With HSE06, we obtain for the point defect Mnᵢ in diamond cubic Si in No. 227 (q = 0, S = 3/2, approximately C_3v symmetry) a net spin on all the Mn atoms of 3.58 electrons and a net spin on all the Si atoms of -0.58 electrons.

Calculations on the point defect Mn(Si) in β-Si₃N₄ in No. 176 (defect charge -1, total spin 2, approximate point group Cs) with r2SCAN on HSE06 geometries yield a net spin on all the Mn atoms of 3.56 electrons, a net spin on all the N atoms of 0.32 electrons and a net spin on all the Si atoms of 0.13 electrons.